Simulation summary

anatase TiO<sub>2</sub>(001) ALD starting surface with 4.7 terminal hydroxyls (OH) per nm², reaction O-H* + AlMe2(OiPr) → O-AlMe(OiPr)* + CH4 (first ligand exchange), 1.28 nm² surface cell; transition-state theory on HSE06-D3(BJ)//r2SCAN+rVV10 (remark: r2SCAN+rVV10 missed its lab check on barriers; a barrierless path may exist); log10 k (s⁻¹) for barrier crossing from the adsorbed state, 100 °C 3.6; log10 k (s⁻¹) for barrier crossing from the adsorbed state, 200 °C 5.5; log10 k (s⁻¹) for barrier crossing from the adsorbed state, 300 °C 6.7; log10 k (s⁻¹) for barrier crossing from the adsorbed state, 400 °C 7.6
Si(100)-(2×1) with a monolayer of hydrogen (one H on every dimerized Si), reaction Si-H* + AlMeCl2 → Si-AlCl2* + CH4 (ligand exchange on a hydrogen-ended surface), 1.18 nm² supercell; transition-state theory on HSE06-D3(BJ)//r2SCAN+rVV10 with a CCSD(T) cluster correction (remark: not checked against measurements); log10 k for the surface reaction of the adsorbed reactant (k in s⁻¹, 300 °C) -1.6; log10 k for the surface reaction of the adsorbed reactant (k in s⁻¹, 400 °C) 0.5
(0001)-oriented beta-Si<sub>3</sub>N<sub>4</sub> with surface concentrations of 6.0 NH<sub>2</sub>/nm2 and 6.0 NH/nm2, reaction N-Ta(NMe2)4* + NH3 + NH3 → N-Ta(NH2)(NMe2)3* + HNMe2 + NH3 (co-reactant's ligand exchange; following N-H* + Ta(NMe2)5 → N-Ta(NMe2)4* + HNMe2; the grafted Ta is bonded to one NH of the surface), 1.50 nm² supercell; transition-state theory on HSE06-D3(BJ)//r2SCAN+rVV10 with a ωB97M-V cluster correction (remark: r2SCAN+rVV10 missed its lab check on barriers); log10 k for the surface reaction of the adsorbed reactant (k in s⁻¹, 100 °C) -2.2; log10 k for the surface reaction of the adsorbed reactant (k in s⁻¹, 200 °C) 0.3; log10 k for the surface reaction of the adsorbed reactant (k in s⁻¹, 300 °C) 1.9; log10 k for the surface reaction of the adsorbed reactant (k in s⁻¹, 400 °C) 3.0
RuO<sub>2</sub>(110) surface, no adsorbates or surface termination groups, reaction H2 → H* + H* (dissociative adsorption), 1.18 nm² surface cell; transition-state theory on rev-vdW-DF2//r2SCAN+rVV10 (remark: r2SCAN+rVV10 missed its lab check on barriers; its electronic state is in doubt; r2SCAN+rVV10's magnetism here may be an artefact); log10 k (s⁻¹) for barrier crossing from the adsorbed state, 300 °C 9.8; log10 k (s⁻¹) for barrier crossing from the adsorbed state, 400 °C 10.2
otherwise clean Ge(001)-2×1 with one Ga atom as the first atom's dimer partner, reaction Cl* + H* → HCl(g) (recombinative desorption) at neighbouring atoms of two dimers in one row (Ge-Cl and Ge-H), 2.56 nm² surface cell; transition-state theory on r2SCAN+rVV10 (remark: this method missed its lab check on barriers; the saddle may be that of another motion); base-10 logarithm of the barrier-crossing rate constant in s⁻¹ at 300 °C -2.5; base-10 logarithm of the barrier-crossing rate constant in s⁻¹ at 400 °C 0.0; base-10 logarithm of the barrier-crossing rate constant in s⁻¹ at 500 °C 1.8
α-cristobalite SiO2(101) with 4.9 single silanols per nm², reaction O-AsCl2* + H2O → O-AsCl(OH)* + HCl (co-reactant's ligand exchange; following O-H* + AsCl3 → O-AsCl2* + HCl; the grafted As is bonded to one O of the surface), 1.63 nm² cell; transition-state theory on r2SCAN+rVV10 (remark: this method missed its lab check on barriers; a higher saddle may lie on the way; the products lie above the transition state); log10 k for the surface reaction of the adsorbed reactant (k in s⁻¹, 300 °C) 4.4; log10 k for the surface reaction of the adsorbed reactant (k in s⁻¹, 400 °C) 5.5
clean Si<sub>0.75</sub>Ge<sub>0.25</sub>(001)-(2×1), coherently strained to the Si lattice constant (−1.0%), reaction Pb (adatom) + Si (top layer) → Pb (top layer) + Si (adatom) (an adatom's exchange into the top layer), 2.36 nm² surface cell; transition-state theory on HSE06-D3(BJ)//r2SCAN+rVV10 (remark: not checked against measurements; a structure isn't fully relaxed; one random arrangement of the alloy); base-10 logarithm of the barrier-crossing rate constant in s⁻¹ at 400 °C 1.8; base-10 logarithm of the barrier-crossing rate constant in s⁻¹ at 600 °C 4.4; base-10 logarithm of the barrier-crossing rate constant in s⁻¹ at 800 °C 6.0; base-10 logarithm of the barrier-crossing rate constant in s⁻¹ at 1000 °C 7.1
non-crystalline InGaZnO<sub>4</sub> with an adsorbate-free surface, reaction ZrCl4 → ZrCl3* + Cl* (dissociative adsorption), 1.16 nm² supercell; transition-state theory on RPBE//r2SCAN+rVV10 (remark: r2SCAN+rVV10 missed its lab check on barriers; one patch of a glass that a learned potential made); log10 k for the surface reaction of the adsorbed reactant (k in s⁻¹, 100 °C) 6.4; log10 k for the surface reaction of the adsorbed reactant (k in s⁻¹, 200 °C) 7.6; log10 k for the surface reaction of the adsorbed reactant (k in s⁻¹, 300 °C) 8.4; log10 k for the surface reaction of the adsorbed reactant (k in s⁻¹, 400 °C) 8.9
otherwise clean GaAs(110) surface, reaction CH3* + H* → CH4(g) (recombinative desorption) at two bonded surface atoms (Ga-CH3 and Sb-H), 1.35 nm² surface cell; transition-state theory on HSE06-D3(BJ)//r2SCAN+rVV10 (remark: r2SCAN+rVV10 missed its lab check on barriers); base-10 logarithm of the barrier-crossing rate constant in s⁻¹ at 400 °C 3.3; base-10 logarithm of the barrier-crossing rate constant in s⁻¹ at 550 °C 5.1; base-10 logarithm of the barrier-crossing rate constant in s⁻¹ at 700 °C 6.3
(0001) surface of α-Al<sub>2</sub>O<sub>3</sub>, hydroxylated with 15.3 bridging OH per nm², reaction O-H* + (O)2GaMe* → (O)3Ga* + CH4 (later ligand exchange; following O-H* + GaMe3 → O-GaMe2* + CH4 and then O-H* + O-GaMe2* → (O)2GaMe* + CH4; the grafted Ga is bonded to two O and one OH of the surface), 1.37 nm² supercell; transition-state theory on HSE06-D3(BJ)//r2SCAN+rVV10 (remark: r2SCAN+rVV10 missed its lab check on barriers); common logarithm of the barrier-crossing rate coefficient in s⁻¹ at 100 °C -7.7; common logarithm of the barrier-crossing rate coefficient in s⁻¹ at 200 °C -3.3; common logarithm of the barrier-crossing rate coefficient in s⁻¹ at 300 °C -0.4; common logarithm of the barrier-crossing rate coefficient in s⁻¹ at 400 °C 1.6
Ge(100)-(2×1) with H-Ge-Ge-H surface dimers, reaction Ge-H* + SiCl4 → Ge-Cl* + SiHCl3 (ligand's swap with surface hydrogen), 1.28 nm² surface cell; transition-state theory on ωB97M-V//r2SCAN+rVV10 (remark: not checked against measurements); log10 k (s⁻¹) for barrier crossing from the adsorbed state, 300 °C -2.5; log10 k (s⁻¹) for barrier crossing from the adsorbed state, 400 °C -0.3
non-crystalline HfOF<sub>2</sub>, ligand transfer F* + Al(CH3)3 → CH3* + AlF(CH3)2, which hands CH3 to a top Hf atom (originally bonded to 6 F), 1.39 nm² surface cell; transition-state theory on ωB97M-V//r2SCAN+rVV10 (remark: r2SCAN+rVV10 missed its lab check on barriers; a higher saddle may lie on the way; one site of one small amorphous model; the barrier may be largely the molecule's release from another site; the products lie above the transition state); log10 k (k in s⁻¹) at 150 °C, starting from the adsorbed state 6.5; log10 k (k in s⁻¹) at 250 °C, starting from the adsorbed state 7.6; log10 k (k in s⁻¹) at 350 °C, starting from the adsorbed state 8.4